## Mg$_{4}$Zn$_{3}$Ga in R$\bar{3}$m
r²SCAN results
ρλ along the worst axis: 8.98 ×10⁻¹⁶ Ω m²

## MgIrCuZn in Pmmm
r²SCAN results
Drude plasma energy ħΩ_p: 5.77 eV
√⟨v_F²⟩: 8.40 ×10⁵ m/s
bulk resistivity × electron mean free path: 12.7 ×10⁻¹⁶ Ω m²
minimum unscreened plasma frequency: 5.26 eV
maximum plasma frequency: 6.30 eV
ρλ along the most favorable axis: 10.7 ×10⁻¹⁶ Ω m²

## FeAlW$_{2}$O$_{8}$ in P$\bar{1}$
r2SCAN+U results
max. atomic-sphere spin moment m$_{s}$: 3.87 μ_B
energy of the most stable non-altermagnetic spin configuration with respect to the most stable altermagnetic one: -41 meV per magnetic atom

## CoHf$_{3}$S$_{6}$ in R$\bar{3}$
r²SCAN results
Co–S nearest-neighbor distance: 2.48 Å
Hf–S nearest-neighbor distance: 2.55 Å